Simulation summary

We ran PBEsol ΔSCF on r2SCAN+rVV10 geometries on a surface Hf atom (bonded to 7 O; 2.0 Å below the adsorbate-free surface's top heavy atom) beside reacted HF (split into F (on Hf) and H (on O)) on hydroxylated monoclinic HfO2(-111), with 2.3 terminal OH, 2.3 bridging OH and 2.3 H2O per nm² (coverage 0.76 per nm²) (remark: its lab check passed, but had no case like this; other products may be lower; less sure for a transition metal in a compound) and found that its core-level Hf 4f7/2 binding-energy shift (relative to the substrate's own line) is 0.26 eV.
When CCCH2O(a) → CCCHO(a) + H(a) on the Ir(100) facet is calculated with RPBE//rev-vdW-DF2, the activation barrier from the adsorbed reactant is 0.85 eV.
When C2H4 on clean GaN(10-10) (coverage 1.01 per nm², intact) is calculated with ωB97M-V//r2SCAN+rVV10 (remark: not checked against measurements), the adsorption energy (negative if bound) is -1.78 eV.
When rock-salt Zn0.67Mg0.33O with 2.08% Zr substitution and 2.08% compensating cation vacancies (both per cation site) (stress-free, one quasi-random Zn30Mg16ZrO48 cell) is calculated with DFT-r2SCAN (remark: the same calculation in r2SCAN+rVV10 missed its lab check), the energy relative to the wurtzite phase is 30.4 meV per formula unit.
When chd* → cyclo[CH2CHCHCHCHCH]* + H* on the (111) facet of Rh precovered with 6.0 Cl per square nanometre (1.01 nm² cell, chd: 1,3-cyclohexadiene) is calculated with harmonic transition-state theory on r2SCAN+rVV10//rev-vdW-DF2 (remark: the same calculation in rev-vdW-DF2 missed its lab check on clean surfaces' barriers; the layer rearranges into a higher form than its reference, and a lower one may exist; the slab's lower magnetic state isn't used; may be too fast, as any rise to the separated fragments isn't counted), the log10 of the forward rate constant in s⁻¹ (200 °C) is 12.5, the log10 of the forward rate constant in s⁻¹ (300 °C) is 12.5 and the log10 of the forward rate constant in s⁻¹ (400 °C) is 12.6.
When the reaction Co(acac)3(g) + Si2H6(g) → CoSi2(s) + 3 CH3CCH(g) + 6 CO(g) + 15/2 H2(g) (acac: acetylacetonate) is calculated with rev-vdW-DF2 (remark: this method missed its lab check, putting depositions too far uphill), the electronic reaction energy is 13.14 eV, the reaction free energy with each gas at 1 bar (200 °C) is 1.32 eV, the reaction free energy with each gas at 1 bar (300 °C) is -0.78 eV and the reaction free energy with each gas at 1 bar (400 °C) is -2.87 eV.
We ran LAK on r2SCAN geometries on cubic SrTiO3 (Pm-3m) containing 2.1×10²¹ cm⁻³ substitutional Nb on Ti sites (12.5% site fraction) (periodic array of neutral dopants, at the undoped r2SCAN lattice, no spin-orbit coupling) (remark: not checked against measurements; forms that distort the whole host were lower) and found that its mean energy of the Nb d level in the conduction band (above the valence band edge) is 5.11 eV, its bottom of the Nb d level in the conduction band (above the valence band edge) is 4.85 eV, its top of the Nb d level in the conduction band (above the valence band edge) is 5.41 eV, its filling of the Nb d level in the conduction band is 0.0 % and its share on Nb of the Nb d level in the conduction band is 29 %.
We ran LAK on r2SCAN geometries on a Zn atom (bonded to 5 O; 3.98 Å from the defect) at an O vacancy (charge +2; the missing O was bonded to 2 In and 2 Zn; nearest metals In at 2.1 Å, Zn at 2.2 Å, In at 2.6 Å, Zn at 2.8 Å and In at 3.4 Å) in amorphous In-Ga-Zn oxide (In:Ga:Zn = 5:1:3) (remark: such values missed their lab check; a learned potential made the glass; the sign means little, as η is near 1) and found that its quadrupole coupling C_Q of ⁶⁷Zn is 12.9 MHz.
We ran rev-vdW-DF2 on the CH3CH(CH3)N* → CH3C(CH3)N* + H* step on the (101) face of Al/Cu-terminated θ-CuAl2 and found that its C-H distance in the transition state (breaking bond) is 1.61 Å, its magnitude of the transition state's imaginary frequency (rigid slab) is 963 cm-1, its net Bader charge on the adsorbate in the transition state is -1.55 e and its zero-point correction to the forward barrier is -0.21 eV.
When the recoil ejection of SiCl2 from the surface of rearranged amorphous SiO2 with free OH, then modified by adding 4.1 HCl per nm² (kick along the outward normal to the group SiCl2 as a whole, which has 2 Si-O bonds to the surface and whose Si lies 1.29 Å below the highest atom, 1.45 nm² cell at 0 K, one trajectory after a recoil of 32.21 eV) is calculated with r2SCAN molecular dynamics (remark: a learned potential made the glass), the rise of the SiCl2 (at 56.72 fs) is 3.53 Å, the rise of the SiCl2 (at 67.22 fs) is 4.07 Å, the rise of the SiCl2 (at 76.22 fs) is 4.52 Å and the rise of the SiCl2 (at 86.72 fs) is 5.04 Å.
When an In atom (bonded to 5 O at 2.08 to 2.31 Å and 1 S at 2.69 Å; bonded to the added S; 1.1 Å into the amorphous HfO2 from the interface) at an O vacancy with added S (charge +2; 2.6 Å into the amorphous HfO2 from the interface) in a stack of amorphous HfO2 on amorphous In2O3 is calculated with DFT-HSE06 (remark: one small model of the interface; includes a wider rearrangement of the stack), the intrinsic-atomic-orbital (IAO) charge of In (ground state) is 1.10 e.
We ran HISS + transition-state theory with r2SCAN prefactors on interstitial hydrogen in amorphous indium tungsten oxide (In:W = 5:1) (165-atom sample no. 4) (remark: a learned potential made the glass; the activation energy is too high, to judge by measurements on In-Ga-Zn oxides) and found that its activation energy of the defect's diffusivity (charge +1, 100 to 400 °C) is 1.49 eV and its log10 of the diffusivity's Arrhenius prefactor in cm²/s (charge +1, 100 to 400 °C) is -1.3.